crystal & symmetry & system & functional & remark & result & experiment \\
\hline
trigonal MgZn2O3 & P3m1 & -2.4% biaxial strain in the (0001) plane & PET-MAD-S 1.6 (machine-learned potential) & - & energy relative to the unstrained cell 9.794 meV/atom; mean in-plane stress, positive in tension -5.691 GPa & - \\
monoclinic Ag2AuIn3Sn2 & Pm & on the lattice of Ag2CuIn3Sn2 & GGA-PBE & - & computed band gap 0.00 eV & - \\
delafossite AuAlO2 & R-3m & at 3 GPa & PBE+D3 & doubtful & density of states within about 0.2 eV of the Fermi level 0.042 states/eV per atom & - \\
tetragonal MgSn2ZnO4 & P4mm & - & PBE+D3(BJ) & - & density 4.798 g/cm³; mean distance to the nearest neighbour 2.066 Å; lattice constant a 3.877 Å; lattice constant c 9.007 Å; mean distance from the Mg site to its 4 nearest neighbours 1.998 Å & - \\
monoclinic PbHfTa2Se8 & Cm & - & GGA-PBEsol & doubtful & lattice constant a 18.87 Å & - \\
trigonal Al5GaP6 & P31m & - & GGA-PBEsol & - & computed smallest direct gap 2.077 eV & - \\
orthorhombic TaSbO5 & Cmmm & - & PET-OMAD-S (machine-learned potential) & - & volume 18.6 Å³/atom & - \\
HgBr & P63mc & - & rSCAN & doubtful: it includes the strain energy of another functional's geometry & energy of formation -0.20 eV/atom & Hg2Br2 (I4/mmm): formation enthalpy = -209 kJ/mol, or -0.542 eV/atom (298 K) \\